{"formula": "MnVTe3 (manganese vanadium telluride)", "sg": "P21/m", "case": "(2 0 -1) surface", "xc": "r2SCAN+rVV10", "work function φ [eV]": 5.1}
{"formula": "ZrPd6Bi", "sg": "P4/mmm", "case": "(113) surface", "xc": "r2SCAN+rVV10", "work function φ [eV]": 4.6}
{"formula": "intermetallic Nb3W(1 1 0) slab", "sg": "Fm-3m", "xc": "r2SCAN+rVV10", "work function φ [eV]": 4.7}
{"formula": "intermetallic CeMgGa3(1 1 0) slab", "sg": "I-4m2", "xc": "r2SCAN+rVV10", "work function φ [eV]": 3.9}
{"formula": "Ti6C5 (titanium carbide)", "sg": "C2/m", "case": "(1 3 1) surface", "xc": "DFT (LDA)", "work function φ [eV]": 4.3}
{"formula": "ZrGe (zirconium germanide)", "sg": "P213", "case": "(1 0 0) surface", "xc": "DFT (r2SCAN)", "work function φ [eV]": 4.4}
{"formula": "Sc7Co2Te2 (scandium cobalt telluride)", "sg": "Imm2", "case": "(0 1 0) surface", "xc": "DFT (r2SCAN)", "work function φ [eV]": 3.8}
{"formula": "AgTe2 (silver telluride)", "sg": "C2/m", "case": "(1 1 1) surface", "xc": "r2SCAN+rVV10", "work function φ [eV]": 4.7}
{"formula": "CoNi7Si8 (cobalt nickel silicide)", "sg": "P-1", "case": "(1 -1 0) surface, no spin", "xc": "DFT (r2SCAN)", "work function φ [eV]": 4.5}
{"formula": "intermetallic HfNb3(0 1 3) slab", "sg": "Immm", "xc": "DFT (r2SCAN)", "work function φ [eV]": 3.6}
{"formula": "Ta4NiB (tantalum nickel boride)", "sg": "P4/nbm", "case": "(0 0 1) surface, no spin", "xc": "DFT (r2SCAN)", "work function φ [eV]": 4.6}
{"formula": "Bi1 Cu1 Ge1 Y2(10-12) slab", "sg": "P63/mmc", "xc": "DFT (r2SCAN)", "work function φ [eV]": 3.5}
{"formula": "Sc5S7 (scandium sulfide)", "sg": "C2/m", "case": "(3 1 -1) surface", "xc": "DFT-PBEsol", "work function φ [eV]": 3.8}
{"formula": "Sc2RuGa8", "sg": "P4/mmm", "case": "(113) surface", "xc": "DFT (r2SCAN)", "work function φ [eV]": 4.3}
{"formula": "intermetallic SrBi3(1 0 0) slab", "sg": "Pm-3m", "xc": "DFT (r2SCAN)", "work function φ [eV]": 4.1}
{"formula": "LaScGe", "sg": "I4/mmm", "case": "(001) surface", "xc": "DFT (r2SCAN)", "work function φ [eV]": 2.3}
{"formula": "intermetallic Fe2IrGa(1 1 0) slab", "sg": "F-43m", "xc": "DFT (r2SCAN)", "work function φ [eV]": 4.8}
{"formula": "Sr3MnN3 (strontium manganese nitride)", "sg": "P63/m", "case": "(10-11) surface", "xc": "DFT (r2SCAN)", "work function φ [eV]": 2.5}
{"formula": "Ti2Si", "sg": "I4/mcm", "case": "(101) surface", "xc": "DFT-PBEsol", "work function φ [eV]": 3.7}
{"formula": "HfNb2C3 (hafnium niobium carbide)", "sg": "C2/m", "case": "(1 3 1) surface", "xc": "DFT (r2SCAN)", "work function φ [eV]": 3.4}
{"formula": "Ni4SnGe3", "sg": "P21/m", "case": "(10-2) surface, no spin", "xc": "DFT (r2SCAN)", "work function φ [eV]": 4.8}
{"formula": "Zr2SeS2", "sg": "Fddd", "case": "(013) surface", "xc": "DFT (r2SCAN)", "work function φ [eV]": 3.9}
{"formula": "intermetallic CoPt8(3 0 1) slab", "sg": "I4/mmm", "xc": "DFT (r2SCAN)", "work function φ [eV]": 5.5}
{"formula": "LaRhSi3 (lanthanum rhodium silicide)", "sg": "I4mm", "case": "(1 1 0) surface", "xc": "DFT (r2SCAN)", "work function φ [eV]": 4.0}
{"formula": "Sr2CuSi3 (strontium copper silicide)", "sg": "Fmmm", "case": "(1 1 1) surface", "xc": "DFT (r2SCAN)", "work function φ [eV]": 3.0}
{"formula": "Ti4CO", "sg": "Imma", "case": "(110) surface", "xc": "DFT (r2SCAN)", "work function φ [eV]": 3.8}
{"formula": "Ti5TaN6 (titanium tantalum nitride)", "sg": "C2/m", "case": "(1 0 -1) surface", "xc": "DFT (r2SCAN)", "work function φ [eV]": 2.8}
{"formula": "Rh2Si", "sg": "I4/mcm", "case": "(112) surface", "xc": "DFT (r2SCAN)", "work function φ [eV]": 5.0}
{"formula": "V5Ga2C3 (vanadium gallium carbide)", "sg": "R-3m", "case": "(01-18) surface", "xc": "DFT-PBEsol", "work function φ [eV]": 3.9}
{"formula": "intermetallic AcIr3Ga2(11-21) slab", "sg": "P6/mmm", "xc": "DFT (r2SCAN)", "work function φ [eV]": 4.1}
{"formula": "intermetallic TaNi2Al5(1 1 6) slab", "sg": "I4/mmm", "case": "no spin", "xc": "DFT (r2SCAN)", "work function φ [eV]": 4.4}
{"formula": "Tb6HgSe4", "sg": "Cmcm", "case": "(130) surface", "xc": "r2SCAN+rVV10", "work function φ [eV]": 3.1}